First-principles data

r2SCAN+rVV10 run on YbTc2O8 in P-3m1 finished: states at the Fermi level per eV per atom of its element (Yb 5d) = 0.083, states at the Fermi level per eV per atom of its element (Yb 4f) = 2.67, states at the Fermi level per eV per atom of its element (Tc 4d) = 0.33, states at the Fermi level per eV per atom of its element (O 2p) = 0.064